| compound | symmetry | case | functional | remark | work function φ [eV] |
|---|---|---|---|---|---|
| orthorhombic IrNi₅(010) | Amm2, #38 | 5.1-Å-thick slab | LDA | - | 4.53 |
| cubic AgPdSr₂(110) | Fm-3m, #225 | 13.2-Å-thick slab | HSE06 | - | 2.52 |
| trigonal CoO₈Re₂ | P-3m1, #164 | freestanding sheet, 2 monolayers | r2SCAN+rVV10 | - | 6.77 |
| tetragonal AuGaMg₆(100) | I4/mmm, #139 | 9.8-Å-thick slab | r2SCAN | - | 3.82 |
| Co₃FeSc₄ | - | film, in (100) orientation,, slab thickness ca. 9 Å, Miller indices {110} in the underlying cubic lattice, Ru substitution at the outermost Co positions | HSE06 | doubtful | 4.12 |
| rhombohedral AuNiSn₆(10-10) | R-3, #148 | 3.7-Å-thick slab | PBEsol | - | 4.39 |
| Ca2MgAg3 | P-3m1 | (10-10) surface, 8.7 Å film | PBEsol | - | 3.26 |
| orthorhombic C₂OZr₆(010) | Pnnm, #58 | 5.6-Å-thick slab | HSE06 | - | 2.95 |
| Fe2Ni5 | C2/c | (001) surface, 12.7 Å film | HSE06 | - | 4.02 |
| tetragonal Ga₂Rh₂Sr(100) | P4/nmm, #129 | 6.5-Å-thick slab | r2SCAN | - | 3.74 |
| AuCoO2 | R-3m | (11-20) surface, 7.2 Å film | r2SCAN+rVV10 | - | 4.97 |
| hexagonal Al₆Ge₂Rh(10-10) | P-62m, #189 | 5.8-Å-thick slab | PBEsol | - | 4.28 |
| GaPdRhZn | - | film, in (110) orientation,, thickness ~8 Å, Al replacing the outermost Ga atoms | BLYP | - | 4.50 |
| tetragonal IrRh₂(001) | I4₁/amd, #141 | 11.4-Å-thick slab | optB88-vdW | - | 5.27 |
| Ti2Ru3Ni2Al3 | P4mm | (110) surface, 4.3 Å film | r2SCAN+rVV10 | - | 4.67 |
| tetragonal Co₄Ni(110) | I4/m, #87 | 7.7-Å-thick slab | PBEsol | - | 4.37 |